First-principles data

* diffusion of the Ni self-interstitial along the Σ7 (321)[-111] symmetric tilt grain boundary in CsCl-type NiAl: RPBE (remark: not checked against measurements) defect segregation energy with respect to bulk NiAl (negative = bound) -2.96 eV